First-principles data

1. cubic double perovskite CdO6Sr2W (Fm-3m): r2SCAN mh* along the heaviest direction 0.72 mₑ, energy separation between the highest and second-highest valence bands at the VBM k-point 0.00 eV, minimum interband spacing to the next-higher band over near-edge electron states 0.50 eV, minimum splitting between the top two valence bands near the VBM 0.00 eV
2. double perovskite Ba2O6ScTa (Fm-3m): r2SCAN high-frequency dielectric constant ε∞ 4.55, min ω_opt(Γ) 112 cm⁻¹, highest Γ-point phonon frequency including LO–TO splitting 812 cm⁻¹, average polar-mode frequency ⟨ω⟩ 177 cm⁻¹
3. Li2Mo2N4Zn (P-3m1): HSE06 computed band-gap energy 1.17 eV
4. MgPd2Zn (P4/mmm): r2SCAN enthalpy of formation -0.66 eV/atom
5. LiN3Zn4 (R-3m): r2SCAN V/N 12.1 A^3/atom
6. T2-Al2C2Mg (P-3m1): r2SCAN Fröhlich αe 0.75, Eb of the large electron polaron 54.9 meV, dimensionless Fröhlich parameter α (holes) 1.09, Fröhlich polaron binding energy for holes 81.1 meV, mode-averaged longitudinal polar-optical phonon energy 73 meV, optical dielectric constant entering the Fröhlich polaron model 7.27
7. cadmium hexacyanoruthenate(II) (P-31m): r2SCAN+rVV10 enthalpy of formation 0.12 eV/atom
8. RbKPdTe2 (Imm2): r2SCAN+rVV10 enthalpy of formation -0.89 eV/atom